SbVO4 in No. 119 / r²SCAN (remark: not the ground state) / magnetization M: 0.33 Bohr magnetons per atom
InAlAsSb in R3m / LDA (remark: without LO-TO splitting) / ω_max(Γ): 352 1/cm
In2GaAs3 in I-4m2, -2.4% biaxial strain in the (001) plane, other dimensions held / HSE06 / computed direct band gap: 0.615 eV
HfSiC2 in P3m1, P3m1 order with 12% unlike pairs / MACE-MPA-0 (machine-learned potential) / formation energy: -0.15 eV atom⁻¹
calcium aluminum silicide (CaAl2Si2) in No. 99 / PET-OMat-S (machine-learned potential) / elastic constant C11: 81.05 GPa / elastic constant C12: 28.42 GPa / elastic constant C13: 29.13 GPa / elastic constant C33: 70.88 GPa / elastic constant C44: -11.00 GPa
NbAs2 in I4/mmm, on the lattice of WAs2 / rev-vdW-DF2 / density of states N(E) averaged over approximately EF ± 0.2 eV: 0.816 states/eV per atom / mean carrier speed at the Fermi energy: 4.220 10⁵ m/s
barium tantalum tin oxide (Ba2TaSnO6) in No. 123 / PBE / volume per atom: 15.1 Å³/atom
cesium nickel oxide (Cs4Ni2O5) in No. 15 / PBE+U / formation energy: -1.28 eV atom⁻¹